DFT results

DD-PBE0 on HSE06 geometries run on periclase (MgO), Pt_Mg center, charge -1, spin 1/2, about D4h symmetry, nucleus: Mg with 6 O at 1.89 to 2.14 Å, 4.34 Å from the atom with the most spin, mean of 2 alike (remark: the isotropic part lacks core polarization) finished: isotropic hyperfine constant a(²⁵Mg) = 0.98 MHz, axial component b of the ²⁵Mg hyperfine tensor (A∥ = A_iso + 2b) = 0.01 MHz
ωB97X-D3(BJ) run on the gas-phase protolysis Hf(N(CH3)2)3Cp + HI → Hf(N(CH3)2)2CpI + HN(CH3)2 finished: length of the reacting Hf–N bond in the first reactant = 2.05 Å, Mayer bond index for the Hf-N bond that reacts in the first reactant = 1.04, Hirshfeld charge of Hf in the first reactant = 0.63 e, d(H–I) of the reacting bond in the second reactant = 1.61 Å, Mayer bond order of the reacting H-I bond in the second reactant = 0.99
r2SCAN on HSE06 geometries run on HfZrO4 (space group Pc), Si on Hf's site next to Ta on Hf's site, polar orthorhombic phase, Hf and Zr in alternate (001) planes, charge 0, spin 1/2, about C1 symmetry, nucleus: Si with 4 O at 1.64 to 1.69 Å, part of the defect, 4.16 Å from the atom with the most spin (remark: this charge is never the stable one) finished: N↑ − N↓ in the atom's Voronoi cell = 0.000 electrons
HSE06 run on 4H-SiC (space group P6₃mc), Be_Si–Ga_Si, most stable configuration of each charge state (remark: the spin is unsure; not checked against measurements) finished: Fermi level above EV at which the stable charge state changes between 0 and -1, for a hydrostatic volume change of -1.5% = 0.361 eV, Fermi level above EV at which the stable charge state changes between 0 and -1, for a hydrostatic volume change of +1.5% = 0.351 eV, thermodynamic transition level ε(0/-1) relative to the valence band maximum under +2% biaxial strain in the (001) plane = 0.227 eV, defect level E(0/-1) − Ev in the most stable orientation, uniaxially stressed along [100] to -1% strain = 0.282 eV, defect level E(0/-1) − Ev in the most stable orientation, uniaxially stressed along [100] to +1% strain = 0.305 eV
r2SCAN+rVV10 run on low-cristobalite SiO₂(101) with 4.9 single silanol groups per square nanometre, reaction O-VOCl2* + NH3 → O-VOCl(NH2)* + HCl (co-reactant's ligand exchange; following O-H* + VOCl3 → O-VOCl2* + HCl; the grafted V is bonded to one O of the surface), periodic surface cell, 1.63 nm² (remark: this method missed its lab check on barriers) finished: activation energy from the adsorbed state = 1.17 eV, apparent activation energy (TS relative to the separated reactants) = 0.24 eV, Eb,rev referenced to the adsorbed products = 0.18 eV, overall energy barrier including desorption (largest rise from any state to a later one) = 1.51 eV
r2SCAN run on IrSi (space group Pnma), nickel hopping between interstitial positions, lattice constants ordered as b < a < c finished: q_Bader(Ni) at the transition state = -0.27 e, μ(Ni) at the transition state = 0.33 Bohr magnetons, relaxation volume at the saddle point = 11.2 Å³, shortest Ni-Si interatomic distance at the saddle point = 2.11 Å, shortest Ni-Ir interatomic distance at the saddle point = 2.44 Å
LC-ωPBE-D3(BJ)/SMD//B3LYP-D4 run on the aqueous cleavage of the Si-O bond of Si(CH2CH2CF3)(CH3)2-OSiH3 (a cluster model of a silylated oxide or low-k film) by water, 3 further explicit waters, in pure water, an alternative to the lowest path found, direct path with no adduct (remark: this method missed its lab check) finished: Gibbs free energy barrier at 25 °C (largest rise from the reactants or any preceding minimum) = 148.0 kJ/mol
RPBE//r2SCAN+rVV10 run on (101)-oriented ZnF₂ surface, reaction Zn(hfac)* + F* + Hhfac(g) → Zn(hfac)2* + HF(g) at a top Zn atom (originally bonded to 5 F), 1.32 nm^2 surface supercell (remark: not checked against measurements; a state may be metastable) finished: ΔE_uptake of the ligand = 1.25 eV
r2SCAN run on NbSi₂ (space group P6₂22), neutral V_Nb center (remark: not checked against measurements) finished: E_form vs. elemental bulk Nb = 3.97 eV
rev-vdW-DF2//r2SCAN+rVV10 run on clean InP (110), reaction GaCl3(g) → GaCl2* + Cl* (dissociative adsorption; GaCl2 goes to the P atom and Cl to the In atom) at two bonded surface atoms (bare In and bare P), periodic surface cell, 1.47 nm² (remark: r2SCAN+rVV10 missed its lab check on barriers) finished: activation energy from the adsorbed state = 0.78 eV, apparent activation energy (TS relative to the separated reactants) = -1.47 eV, reverse activation energy = 0.23 eV
rev-vdW-DF2 run on dissociation of adsorbed HfHNF into adsorbed HfHN and F on the Hf/N-terminated HfN(100) surface (remark: this method missed its lab check) finished: forward activation barrier from the adsorbed reactant = 1.21 eV
DD-PBE0 on HSE06 geometries run on monoclinic HfO₂ (space group P2₁/c), N_O–Sc_Hf, charge +1, spin 1/2, on the O site with 3 Hf at a mean 2.08 Å, about C1 symmetry, nucleus: O with 3 Hf at 2.05 to 2.11 Å, 2.72 Å from the atom with the most spin finished: isotropic ¹⁷O HFCC = -9.01 MHz, electron–nuclear dipolar coupling constant T for ¹⁷O (A∥ = A_iso + 2T) = -4.92 MHz, quadrupolar coupling constant χ of oxygen-17 = -0.90 MHz, N↑ − N↓ in the atom's Voronoi cell = 0.028 electrons
r2SCAN ΔSCF on r2SCAN+rVV10 geometries run on bare Cu(111), C atom (bonded to 3 H and O) of intact adsorbed OCH3, coverage 1.14 per nm² finished: EB(C 1s) (EF = 0, calibrated to one experimental line) = 285.82 eV
r2SCAN run on alpha-GaN, Mg_Ga–Fᵢ, charge 0, Cs symmetry, atom: the defect's F, with 1 N and 1 Mg as neighbours finished: highest local vibrational mode (LVM) frequency with only this atom allowed to move = 655 1/cm, middle principal Einstein frequency of the atom with the rest of the lattice held fixed = 233 1/cm, single-atom vibrational frequency in the softest direction with all other atoms frozen = 119 1/cm
DD-PBE0 on HSE06 geometries run on monoclinic ZrO₂, Ni_Zr center, charge -2, spin 1, about C1 symmetry, nucleus: Zr with 7 O at 1.97 to 2.33 Å, 3.8 Å from the atom with the most spin (remark: hardly checked against measurements for such a metal; the isotropic part is numerically unsure by about 3 MHz; the isotropic part lacks core polarization) finished: ⁹¹Zr isotropic hyperfine coupling constant = -4.50 MHz
RPBE//rev-vdW-DF2 run on cyclo[CCH₂CH₂CHCHCH₂CHCH]* + O* → cyclo[CCH₂CH₂CHCCH₂CHCH]* + OH* on Rh(100) (remark: not checked against measurements) finished: ΔEr (each adsorbed species calculated separately) = -0.31 eV